Computed values

r²SCAN predicts that the Ca-Au-Pb compound Ca2AuPb (space group #123) has a net magnetization of 0.0 μB per atom.
r²SCAN+rVV10 predicts that Sr2OBr2 (space group #72) has a net magnetization of 0.0 μB per atom.
r²SCAN+rVV10 predicts that the Li-Ba-Au compound Li7Ba2Au (space group #139) has a maximum local magnetic moment of 0.09 Bohr magnetons, a μ_0M_s of 0.00 T, a magnitude of the spin polarization at the Fermi level of 0.0 % and an energy change from FM to the most stable non-FM ordering of 41 meV per magnetic atom.
a learned potential, Reuss's bound at 300 K, on a structure that the potential relaxed and DFT didn't predicts that the Sr-Au-Cd compound SrAu4Cd2 (space group #139) has a MLIP-predicted bulk modulus (Reuss average) at 300 K of 88.7 GPa.
HSE predicts that YBiO2Se (space group #107) has a calculated min. direct gap of 2.63 eV.
r²SCAN predicts that lithium actinium bismuth telluride (LiAcBi2Te) (space group #129) (wavelength: 633, thickness: 10) has a C* of 23, a fraction of incident solar radiation absorbed by a flat surface of 40 %, a light transmittance τv of a layer of thickness 10 nm under daylight illumination of 64 %, a hyperbolic window width ΔE of 1.38 eV and a reflectance difference between polarizations at 633 nm of 39 points.
phonons alone in PBEsol, at 300 K predicts that yttrium zinc silicide (Y2Zn3Si) (space group #156) has an electron MFP at 300 K of 6.3 nm.
r²SCAN gives the Hf-Fe-Ru compound HfFeRu2 (space group #225) a maximum local magnetic moment of 3.40 Bohr magnetons, a μ_0M_s of 0.83 T, a magnitude of the spin polarization at the Fermi level of 57 % and an energy change from FM to the most stable non-FM ordering of 11 meV per magnetic atom.
r²SCAN gives KNa2BN2 (space group #139) an electron effective mass m* of 0.45 m₀.
r²SCAN predicts that SnGeOs2S2 (space group #6) has a calculated bandgap of 0.7 eV.
PBEsol, at 300 K with vibrations predicts that the Na-Pb-Bi compound NaPbBi2 (space group #123) has a mean atomic volume at T = 300 K from the PBEsol functional with lattice vibrations of 29.88 Å3/atom.
a learned potential, on a structure that the potential relaxed and DFT didn't gives Li4CN2F2 (space group #1) a V_MLIP (MLIP-relaxed geometry, not DFT-relaxed) of 10.12 Å3/atom, a MLFF formation energy E_form of the MLFF-optimised structure without DFT re-optimisation of -1.743 eV per atom and a machine-learned force field energy above the hull of competing phases (MLFF-optimised geometry, not optimised by DFT) of 84 meV atom⁻¹.
r²SCAN gives the Ti-Ga-Al compound TiGaAl2 (space group #139) a calculated bandgap of 0.0 eV.
r²SCAN+rVV10 gives K2MgPb (space group Cmcm) an enthalpy of formation of -0.2 eV per atom.
r²SCAN predicts that rubidium molybdenum oxide (Rb2Mo3O10) (space group #15) has a density ρ of 3.88 g/cc, a signed distance to the hull of all other phases (positive above) of -6 meV atom⁻¹ and a cohesive energy of 5.33 eV per atom.
r²SCAN+rVV10 gives Pb2As (space group P-3m1) a density ρ of 9.37 g/cc, a signed distance to the hull of all other phases (positive above) of 66 meV atom⁻¹, a cohesive energy of 3.11 eV per atom and an electronic DOS g(EF) of 0.46 per eV per atom.
r²SCAN+rVV10 predicts that BiBr2Cl (space group #12) has a net magnetization of 0.0 μB per atom.
r²SCAN+rVV10 gives scandium molybdenum oxide (ScMoO4) (space group #2) a frequency of the lowest-lying optic mode at the zone centre of 151 1/cm, a frequency of the highest optical mode at the Γ point (LO–TO splitting included) of 846 1/cm and an average polar-mode frequency ⟨ω⟩ of 238 1/cm.
r²SCAN predicts that rubidium mercury sulfide (RbHgS) (space group #139) has a net magnetization of 0.0 μB per atom.
an independent-particle absorption spectrum (r²SCAN+rVV10, shifted to HSE06's gap) gives thallium strontium chloride (Tl2SrCl4) (space group #139) (gap: HSE06, wavelength: 589, thickness: 500) a V-number of 23.0.
anisotropic Eliashberg theory in PBEsol predicts that the Li-Y-Mg-Rh compound LiY2MgRh8 (space group #115) has an anisotropic Eliashberg Tc of 7.9 K.
DD-r²SCANH with spin-orbit coupling gives 3R-CuInO2 a DD-r2SCANH minimum direct gap minus fundamental gap of 0.93 eV.
r²SCAN gives lithium niobium telluride (Li7NbTe2) (space group #129) an enthalpy of formation of -0.7 eV per atom.
r²SCAN, from the Fermi surface gives the Rb-Au-Cd compound Rb2Au2Cd (space group #15) an average Drude plasma frequency of 3.30 eV.